Simulation summary

[HISS] wurtzite GaN, Li–O defect pair (LiGa–ON), total magnetic moment 2 μB for q = +1 and 1 μB for q = 0 (remark: this method missed its lab check): transition level above valence band (+1/0) = 0.56 eV, transition level below conduction band (+1/0) = 3.50 eV
[G₀W₀@r2SCAN + r2SCAN relaxation energies] rhombohedral LaAlO3, interstitial As atom (As_i) (remark: a lower state may be missing; r2SCAN misplaces the host's 4f levels; the host's gap may be too narrow; not converged with the cell's size; not checked against measurements): transition level above valence band (+3/+1) = 2.69 eV
[r2SCAN with HSE06 band edges] quartz-type GeO2, Ag replacing Ge (AgGe) (remark: less sure for a partly filled d or f shell; an unsure finite-size correction; the host's gap may be too narrow): transition level above valence band (-2/-3) = 4.89 eV, transition level below conduction band (-2/-3) = 0.60 eV
[DFT (r2SCAN)] zinc-blende GaAs in F-43m, W on Ga's site, in its lowest form at each charge (remark: the spin is unsure): transition level above valence band (+1/0) = 0.76 eV, pressure coefficient of the transition level's height above the valence band (+1/0) = -13 meV/GPa, pressure coefficient of the transition level's depth below the conduction band (+1/0) = 124 meV/GPa